orthorhombic CI₃F (Pnma), at 1.5 GPa
functional: r2SCAN+D3(BJ)
longest C–X distance (X = first-shell neighbor): 1.353 Å
volumetric strain: -10.69 %

C5H4N2O2 (P21/m)
functional: r2SCAN+D3(BJ)
longest C–X distance (X = first-shell neighbor): 1.504 Å